DFT results

Within a dielectric-dependent hybrid with spin–orbit coupling, the interface of β-Ga0.75Al1.25O3 with β-Al0.25In0.25Ga1.5O3 (substrate: β-Al0.25Ga1.75O3(010)) is found to have a ΔE_c (β-Al0.25In0.25Ga1.5O3 relative to β-Ga0.75Al1.25O3) of -1.338 eV, a calculated E_g(β-Ga0.75Al1.25O3) of 6.448 eV and a calculated E_g(β-Al0.25In0.25Ga1.5O3) of 5.039 eV.
Within HSE06 with spin–orbit coupling, the interface of InP0.4375As0.5625 with InP (substrate: InP(001)) is found to have a ΔE_c (InP relative to InP0.4375As0.5625) of 0.260 eV, a ΔE_v (InP0.4375As0.5625 relative to InP) of 0.357 eV, a calculated E_g(InP0.4375As0.5625) of 0.767 eV and a calculated E_g(InP) of 1.384 eV.
Within HSE06 with spin–orbit coupling, the interface of Al0.75In0.25As with Al0.375Ga0.625As0.8125Sb0.1875 (substrate: Al0.75In0.25As(001)) is found to have a ΔE_c (Al0.375Ga0.625As0.8125Sb0.1875 relative to Al0.75In0.25As) of -0.096 eV, a ΔE_v (Al0.75In0.25As relative to Al0.375Ga0.625As0.8125Sb0.1875) of -0.425 eV, a calculated E_g(Al0.75In0.25As) of 1.929 eV and a calculated E_g(Al0.375Ga0.625As0.8125Sb0.1875) of 1.408 eV.
Within HSE06 with spin–orbit coupling, the interface of Zn0.3125Mg0.6875S0.25Se0.75 with Ge (substrate: Ge(110)) (remark: this method failed a lab check: barrier for electrons) is found to have a ΔE_c (Ge relative to Zn0.3125Mg0.6875S0.25Se0.75) of -0.237 eV.